Calculated properties

1. C$_{3}$In$_{5}$N [P6$_{3}$mc, #186], biaxially strained by +0.75% in the (10-10) plane: PBEsol volume per atom 16.7 A^3/atom
2. Ca$_{3}$FeMn$_{2}$O$_{9}$ [P3m1, #156]: PBEsol volume per atom 10.4 A^3/atom
3. CoFe$_{2}$Pt$_{3}$ [Cmmm, #65], at a pressure of 20 GPa: r2SCAN lattice parameter along the a axis 3.742 Å, length of lattice vector b 11.24 Å, unit-cell parameter c 7.275 Å, density 16.41 g/cm³, mean nearest-neighbor separation 2.597 Å, shortest bond length from Pt to its first coordination sphere 2.585 Å
4. Au$_{2}$FeIn [Pmmm, #47], +3% [100] uniaxial strain, lateral dimensions fixed: r2SCAN computed E$_{gap}$ 0.00 eV
5. Zr3Co2Ga3 [P-62m]: r2SCAN E$_{form}$ -0.51 eV per atom
6. FO$_{4}$SeTl$_{3}$ [I4/mcm, #140]: SevenNet-0 (machine-learned potential) lowest q = 0 optical phonon frequency ν$_{opt}$ (minus sign if imaginary) -61.41 cm-1
7. Mo2Ru3IrCo2 [Pmm2], on the lattice of Ta2Ru3IrCo2: PBEsol computed E$_{gap}$ 0.00 eV
8. V6SnGe [Pm-3]: r2SCAN B$_{0}$ 184 GPa
9. CoFe$_{5}$MnNi [Immm, #71], biaxially strained by -1.5% in the (001) plane: PBEsol mean density of states in a window of roughly ±0.2 eV centred on E$_{F}$ 1.186 states/eV per atom, spin polarisation near the Fermi level -4.53 %, largest single-site spin moment (m$_{max}$) 2.389 Bohr magnetons, total energy per atom referenced to zero strain 3.319 meV atom⁻¹, mean in-plane normal stress in the tension-positive convention -3.018 GPa
10. C11H12FAtN4O3 [P1]: revM11 computed lowest direct band-gap energy E$_{dir}$ 9.402 eV
11. Ag$_{3}$AuCd$_{2}$O$_{8}$ [P-1, #2], biaxially strained by -2.4% in the (010) plane: PBEsol total energy per atom referenced to zero strain 8.584 meV atom⁻¹, mean in-plane normal stress in the tension-positive convention -4.543 GPa
12. Al$_{2}$BaIn$_{6}$ [P4/mmm, #123]: LDA volume per atom 25.0 A^3/atom
13. S$_{6}$Sn$_{2}$V [R-3, #148]: r2SCAN+D3(BJ) E$_{form}$ -0.67 eV per atom
14. Ti2TaGe3 [Cmmm]: PBEsol mean density of states in a window of roughly ±0.2 eV centred on E$_{F}$ 0.567 states/eV per atom
15. CsFeLiS$_{2}$ [Cmme, #67], 120° spiral magnetic order: PBEsol mean nearest-neighbor separation 2.585 Å
16. F$_{4}$KLa [P4/mmm, #123]: PET-MAD-S 1.6 (machine-learned potential) B$_{0}$ 58 GPa
17. BiSbSeTe$_{2}$ [C2, #5]: PBEsol E$_{form}$ -0.11 eV per atom
18. Co$_{9}$Hf$_{2}$Lu [R-3m, #166]: PET-OMat-S (machine-learned potential) elastic stiffness coefficient c$_{44}$ 63.74 GPa, ν (Hill average) 0.309, longitudinal wave velocity of the polycrystalline aggregate 4.607 km s⁻¹, aggregate shear-wave velocity V$_{S}$ 2.421 km s⁻¹, Debye temperature from elastic constants 340.8 K
19. YPd2Pb2 [I4/mmm]: LAK (remark: doubtful: it relaxed to a cell whose proportions differ from the given one's by over 8%) volume per atom 25.3 A^3/atom
20. zincblende aluminium nitride: PBEsol effective mass of electrons 0.37 m0
21. TaNi [Pm-3m]: EAM (force field) (remark: doubtful: the cell is unstable against strain in DFT) VRH shear modulus G 34.93 GPa, isotropic Young's modulus in the Voigt–Reuss–Hill (VRH) scheme 97.55 GPa, elastic stiffness coefficient c$_{11}$ 162.5 GPa, elastic stiffness coefficient c$_{12}$ 154.3 GPa, elastic stiffness coefficient c$_{44}$ 97.65 GPa, ν (Hill average) 0.397
22. Sc2PSbO8 [Cmmm]: PBEsol volume per atom 10.7 A^3/atom
23. 2H-carborundum: LDA elastic stiffness coefficient c$_{33}$ 577.3 GPa, elastic stiffness coefficient c$_{44}$ 161.2 GPa, ν (Hill average) 0.165, empirical Vickers hardness estimate 29.95 GPa, longitudinal wave velocity of the polycrystalline aggregate 12.23 km s⁻¹, aggregate shear-wave velocity V$_{S}$ 7.751 km s⁻¹ [experiment: SiC (phase not stated): Poisson's ratio 0.19 (298 K), Knoop hardness 2400 kgf/mm² (polycrystal, approximate), longitudinal speed of sound 11400 m/s (ceramic, sintered plate, average of nine points, ultrasonic pulse-echo), transverse speed of sound 7.57 km/s (typical polycrystalline ceramic, density 3.16 g/cm3)]
24. Zr3TaNb8 [R3m]: SevenNet-0 (machine-learned potential) VRH shear modulus G 23.65 GPa, isotropic Young's modulus in the Voigt–Reuss–Hill (VRH) scheme 66.97 GPa, elastic stiffness coefficient c$_{11}$ 165.5 GPa, elastic stiffness coefficient c$_{12}$ 119.5 GPa, elastic stiffness coefficient c$_{13}$ 114.6 GPa, elastic stiffness coefficient c$_{33}$ 164.3 GPa